Task: estimate the BLYP result for a C2 Nb1 Sc1(11$\bar{2}$0) slab [P6$_3$/mmc] (6.4 Å film) (remark: doubtful: it includes the strain energy of another functional's geometry).
Answer: surface formation energy 2.34 J/m²

Task: estimate the r²SCAN result for the (100) surface of Ti3Ru4Al [I4/mmm] (6.4 Å film).
Answer: surface formation energy 2.80 J/m²